| Formula | Space group | System | Functional | Remark | Result |
|---|---|---|---|---|---|
| HfZrO4 | Pc, no. 7 | hafnium-site manganese, polar orthorhombic phase, Hf and Zr in alternate (001) planes, charge +1, spin 2, about C1 symmetry, nucleus: O with 1 Mn at 1.90 Å, 1 Hf at 2.10 Å and 1 Zr at 2.26 Å, 1.9 Å from the atom with the most spin | HSE06 | a state with opposed spins is lower; the ground state is unsure | isotropic hyperfine interaction with the oxygen-17 nucleus -6.06 MHz; A_dip(¹⁷O) (A∥ = A_iso + 2A_dip) -8.46 MHz; ¹⁷O NQCC -3.71 MHz; asymmetry parameter of the electric-field-gradient (EFG) tensor 0.31; local spin population from Voronoi analysis 0.154 electrons; PAW-sphere s spin population of the atom 0.004 electrons |
| the reaction Ru(dmpd)2* + O* → Ru(CH3C(CH)CHC(CH2)CH3)(dmpd)* + OH* on Ru(0001) precovered with 7.5 O per nm² | - | 1.59 nm² cell, dmpd: 2,4-dimethylpentadienyl | harmonic transition-state theory on RPBE//rev-vdW-DF2 | may be too fast, as any rise to the separated fragments isn't counted | log10 of the forward reaction rate per site in s⁻¹ at unit coverages and 200 °C -6.4; log10 of the forward reaction rate per site in s⁻¹ at unit coverages and 300 °C -3.0; log10 of the forward reaction rate per site in s⁻¹ at unit coverages and 400 °C -0.6 |
| gaseous AlH2Br | - | name: bromodihydridoaluminium | binary-encounter-Bethe (BEB) theory on G0W0 levels//ωB97X-D3(BJ) | this method missed its lab check | maximum total ionisation cross section by electron impact 8.31 Å² |
| the reaction SiH3Cl* → SiH3* + Cl* on Co/Si-terminated CoSi(100) precovered with 13.7 Si per nm² | - | 1.17 nm² cell | harmonic transition-state theory on optB88-vdW//rev-vdW-DF2 | the same calculation in rev-vdW-DF2 missed its lab check on clean surfaces' barriers | log10 of the rate constant of the forward reaction in s⁻¹ at 200 °C 4.4; log10 of the rate constant of the forward reaction in s⁻¹ at 300 °C 5.6; log10 of the rate constant of the forward reaction in s⁻¹ at 400 °C 6.5; log10 of the site-normalized backward rate constant in s⁻¹ at unit coverages, 300 °C -3.9; log10 of the reaction probability per gas-surface collision at 300 °C -5.8 |
| zinc-blende AlAs | F-43m | Ni on Al's site, neutral, 3 unpaired electrons, 1e20 defects/cm³ | HSE06 (partly with r²SCAN force constants) + T-matrix and Boltzmann transport | the same calculation in r2SCAN missed its lab check; leaves out scattering by the defect's spin or reorientation | κ_L (300 K, defect mass perturbation only) 73.2 W/(m K); κ_lat at 300 K with the defect modeled as a pure force-constant perturbation 57.7 W/(m K) |
| monoclinic ZrO2 | P21/c | Ru on Zr's site, charge +2, spin 1, about C1 symmetry, nucleus: Ru with 7 O at 1.84 to 2.15 Å, part of the defect and with the most spin | r²SCAN on HSE06 geometries | the ground state is unsure | local spin population from Voronoi analysis 1.304 electrons |
| hexagonal La2O3 | P-3m1 | Sc migration by the vacancy mechanism, path: the lowest for long-range travel within one plane, on La's site, paired with a vacancy of La, charge -3 | DD-r²SCAN | a rival form or path lies close; not checked against measurements | lowest principal component of the activation elastic dipole tensor, transition state minus the orientation average of the ground state (positive if the crystal expands) -3.7 eV; second-largest eigenvalue of the migration dipole tensor P_sad − ⟨P_gs⟩, ground state averaged over its orientations, positive sign for dilation 1.5 eV; largest eigenvalue of ΔP_ij = P_ij(saddle) − ⟨P_ij(ground state)⟩ averaged over orientations (positive for lattice expansion) 19.9 eV |
| amorphous HfO2 on amorphous InGaZn4O7 | - | O atom (bonded to 1 O at 1.44 Å, 1 In at 2.13 Å and 1 Hf at 2.34 Å; bonded to the added In; 1.3 Å into the amorphous HfO2 from the interface) at In on Hf's site (charge +1; 0.6 Å into the amorphous HfO2 from the interface) in a stack | r²SCAN ΔSCF on HSE06 geometries | atoms' shifts narrowly missed their lab check; one small model of the interface; includes a wider rearrangement of the stack | O 1s core-level shift (CLS) referenced to the same atom in the defect-free cell 2.81 eV |
| SiO2 on Si(001) | - | Si dangling bond (backed by three Si, a centre of the Pb family) near the interface, 0.9 Å into the Si from interface 1, total charge 0, reaction: Si-Cl + H2O → Si-OH + HCl | HSE06 | one path at one site in one model; the products have a lower arrangement; not checked against measurements | energy difference between final and initial states, E_f − E_i 1.57 eV |
| non-crystalline Ga2O3 | - | O atom (bonded to 3 Ga; 2.32 Å from the defect) at an O vacancy holding one H (charge -1; as H on metal; the missing O was bonded to 3 Ga; nearest metals Ga at 1.7 Å, Ga at 1.7 Å, Ga at 2.0 Å, Ga at 3.3 Å and Ga at 3.3 Å) | r²SCAN | such values missed their lab check; a learned potential made the glass; metals trap two of the electrons | ¹⁷O C_Q 6.46 MHz; EFG tensor asymmetry 0.76 |
| additional Sc atom in F-doped silica glass (SiOF) with 7% F | - | charge state 0, ground-state site in each structural model, averaged over models | r²SCAN | the glass is a bond-switching model | Sc Bader charge 1.83 e; total spin magnetic moment 1 Bohr magnetons |
| tetragonal (P42/nmc) Hf0.5Zr0.5O2 with Ga on 9.38% of the cation sites and P on 9.38% of the cation sites | - | stress-free, one quasi-random Hf13Zr13Ga3P3O64 cell | PBEsol | the same calculation in r2SCAN+rVV10 missed its lab check; the tetragonal cell is distorted, and is tetragonal only on average | one third of the trace of the static dielectric tensor at fixed strain 27.3; minimum principal static dielectric constant (clamped, constant strain) 23.7; middle principal static relative permittivity at fixed strain 26.4; ε_max^S (static, largest principal value) 31.8 |
| H-transfer step from adsorbed CH3C(CH)OH to the Ir(100) surface, CH3C(CH)OH* → CH3C(CH)O* + H* | - | - | r²SCAN+rVV10//rev-vdW-DF2 | not checked against measurements | reaction energy for separately adsorbed reactants and products -0.83 eV |
| HfO2 | Pca21, no. 29 | hafnium-site indium, total magnetic moment 1 μB for q = -2 and 0 μB for q = -3 | HISS | one charge is never the lowest (negative U); the same atoms are lower as another defect; this method missed its lab check | E(−2/−3) - E_VBM 6.01 eV; E_CBM - E(−2/−3) 0.96 eV |
| SiO2(101) (α-cristobalite, 4.9 single silanols/nm²) | - | reaction O-H* + SnMe4 → O-SnMe3* + CH4 (first ligand exchange), cell area 1.63 nm² | HSE06-D3(BJ)//r²SCAN+rVV10 | r2SCAN+rVV10 missed its lab check on barriers | energy barrier relative to the adsorbed reactants 1.23 eV; TS energy relative to isolated reactants 0.68 eV; reverse activation barrier E_a,r with respect to the adsorbed products 2.15 eV; largest energy rise from any state to any later state along the reaction coordinate, including product desorption 1.23 eV |
| CuCl (110) surface | - | reaction Cu* + Cl* + H2(g) → Cu vacancy + CuH(g) + HCl(g) at a top Cu atom (originally bonded to 3 Cl), 1.60 nm² supercell | ωB97M-V//r²SCAN+rVV10 | r2SCAN+rVV10 missed its lab check on which materials etch; the whole slab distorted, so it may not be the real surface | overall reaction energy per atom removed 3.80 eV |
| monoclinic P21/c ZrO2 with 12.5% cation-site Sc doping and 3.12% of O sites vacant for charge compensation | - | film constrained in plane to the (001) net of the polar phase, biaxially strained by -2%, own lowest-energy orientation, alloy modeled by one Zr28Sc4O62 SQS | r²SCAN | not checked against measurements | smallest pseudocubic lattice constant 4.972 Å; intermediate-length cell edge in the pseudocubic setting 5.146 Å; largest pseudocubic lattice parameter 5.407 Å |
| nitrogen adatom on rhenium (0001) | - | - | r²SCAN+rVV10 | not checked against measurements | adatom adsorption energy, E_ads = E(slab+atom) − E(slab) − E(atom) -6.510 eV |
| rutile SnO2 | P42/mnm | Zn on Sn's site next to a vacancy of O, in its lowest form at each charge | HSEsol | the supercell may bias an open shell's anisotropy; not checked against measurements | minimum eigenvalue of the elastic dipole tensor P(q = +1), electron chemical potential at the VBM (positive for a defect that expands the host) -10.5 eV; elastic dipole tensor, middle principal component, q = +1, E_F at VBM, positive if the defect expands the lattice 1.8 eV; highest elastic dipole principal value for the defect with charge +1, Fermi level at the top of the valence band (expansion positive) 14.6 eV |
| monoclinic (P21/c) HfO2 with Ti on 12.5% of the cation sites | - | clamped to the polar phase's (001) plane at 0% biaxial strain, in its own lowest orientation, one quasi-random Hf28Ti4O64 cell | LDA | not checked against measurements | energy relative to the polar o-phase (Pca2_1) film -52.1 meV per formula unit |
| initially bare amorphous InGaZnO4, after adsorbing 12.0 HCl per nm² | - | 1.16 nm² cell | r²SCAN+rVV10 | a rebuilt layer, which a real surface needn't reach; from a provisional projection; one patch of a glass that a learned potential made | baseline mean ICOHP per surviving Ga–O back bond, prior to modification, surface Ga that goes on to bond 1 added Cl -5.47 eV; post-modification mean ICOHP of surviving back bonds to O at surface Ga bonded to 1 added Cl -5.65 eV |
| wurtzite GaN | - | beryllium–zinc defect pair (Be(Ga)–Zn(Ga)), charge -1, spin 1/2, about C1 symmetry, nucleus: Ga with 4 N at 1.94 to 1.97 Å, 3.45 Å from the atom with the most spin | HSE06 | - | e²qQ/h for ⁶⁹Ga -10.1 MHz; asymmetry parameter of the electric-field-gradient (EFG) tensor 0.51; local spin population from Voronoi analysis -0.002 electrons; PAW-sphere s spin population of the atom -0.001 electrons; local p-channel spin population (PAW-sphere projection) -0.001 electrons; integrated d spin density inside the atomic PAW sphere 0.001 electrons |
| reaction NiCp(NO)* + H* → Ni(NO)* + CpH* on Al/Ni-terminated NiAl(110) precovered with 10.7 H per nm² | - | supercell area of 0.94 nm² | harmonic transition-state theory on rev-vdW-DF2 | this method missed its lab check on clean surfaces' barriers; the layer rearranges into a higher form than its reference, and a lower one may exist; the path's real top is probably higher; the barrier may be too low, as DFT didn't follow the whole path; a lower path may have been missed; only an estimate, as no saddle converged; may be too fast, as any rise to the separated fragments isn't counted | log10 of the forward reaction rate per site in s⁻¹ at unit coverages and 200 °C -8.0; log10 of the forward reaction rate per site in s⁻¹ at unit coverages and 300 °C -3.9; log10 of the forward reaction rate per site in s⁻¹ at unit coverages and 400 °C -1.0 |
| interstitial N at the coincidence interface of tetragonal MoSi2(110) with TiN(001) | - | one impurity atom per 1.06 nm², near-coincidence match of 6:12 surface cells, in-plane rotation 1.7°, misfit accommodated by straining TiN 2.7% and -3.8% | RPBE | the same calculation in r2SCAN missed its lab check; an idealized interface, with no sites tried inside the TiN | Rice-Wang change in work of separation per solute atom, solute on the TiN fracture surface (negative if embrittling) 1.60 eV |
| SnO2:I (P42/mnm, 1.04% of O sites, [I] = 5.7×10²⁰ cm⁻³) | - | supercell with periodic neutral dopants, lattice constants from r2SCAN for the undoped host, m site, no spin-orbit | r²SCAN | not checked against measurements; another form is close in energy, and other methods may prefer it | E_F − E_C (undoped host with the same number of electrons in jellium) 0.900 eV |
| free-standing (101) slab of tetragonal (P42/nmc) Hf0.5Zr0.5O2 with 6 cation layers | - | (hkl) relative to a 3.6 Å × 3.6 Å × 5.2 Å cell, planes alternately Hf and Zr, adsorbate-free, 2 Ga on Hf sites with 1 V_O per 45 Å² cell, dopants in the first cation layer | one-shot HSE06 on r²SCAN+rVV10 orbitals and geometries | not checked against measurements; the doped film is only metastable; the k-mesh can miss a band edge | ionisation energy I for the face near the dopant sites 7.89 eV; ionization energy at the surface far from the dopants 7.89 eV; E_EA at the dopant-side face 2.88 eV; E_EA at the face opposite the dopant side 2.88 eV; calculated E_g (counting any surface states) 5.01 eV |
| α-AlF3(01-12) at its fivefold site | - | reaction Al(CH3COO)3* → Al vacancy + Al(CH3COO)3(g) at a top Al atom (originally bonded to 5 F), 1.92 nm² cell | HSE06-D3(BJ)//r²SCAN+rVV10 | not checked against measurements; a state may be metastable | etch product desorption energy 5.06 eV |
| gas-phase ligand exchange between RhHF5 and AlH3 to form RhH2F4 and AlH2F | - | - | ωB97X-D3(BJ) | a species has a lower, rearranged form; a species is a high-lying quartet, not what would really form | d(Rh–H) of the new bond in the first product 1.51 Å; Rh–H Mayer bond order in the first product (new bond) 0.87; partial atomic charge (Hirshfeld) on Rh in product 1 0.77 e |
| VN | P-6m2, no. 187 | vanadium-site scandium, chemical potentials bounded by the elemental phases or spontaneous vacancy formation, competing compounds not considered | RPBE on r²SCAN geometries | not checked against measurements | solution energy of Sc under V-rich conditions, relative to bulk Sc 1.07 eV; solution energy of Sc under N-rich conditions, relative to bulk Sc -0.87 eV |
| a-InZnO (In:Zn = 2:1) | - | O atom (bonded to 3 In and 1 Zn; 2.63 Å from the defect) at an O vacancy holding one H (charge +1; as H on metal; the missing O was bonded to 4 In and 1 Zn; nearest metals Zn at 2.1 Å, In at 2.3 Å, In at 2.3 Å, In at 2.5 Å and In at 2.7 Å) | r²SCAN | such values missed their lab check; a learned potential made the glass; the sign means little, as η is near 1 | ¹⁷O C_Q 1.13 MHz; EFG tensor asymmetry 0.94 |
| IrSi | Pnma, no. 62 | vacancy-assisted yttrium migration, Ir-substitutional, in a pair with V_Ir, axes chosen so that c > a > b | optB86b-vdW on r²SCAN geometries | the same calculation in r2SCAN missed its lab check; the whole cell distorts, so it may depend on the cell's size; an upper bound | diffusion activation energy at constant vacancy concentration 1.70 eV |
| glassy CaMgSi2O6 | - | reaction Ca-O + NH3 → Ca-NH2 + H-O of one molecule with one Ca-O bond, at one 2.38 Å bond picked for a low transition state, with the attacked Ca bonded to 5 O, and the leaving O to 1 Si and 3 Ca at angles of 112°, 118° and 136° to the bond, with the molecule beside it, before it reacts | r²SCAN+rVV10 | a learned potential made the glass; other bonds change too | Bader charge on Ca at the site of attack 1.64 e; Bader charge on the leaving O atom -1.57 e; Bader charge on the N atom of the molecule -1.43 e; QTAIM charge of the transferred H atom 0.50 e |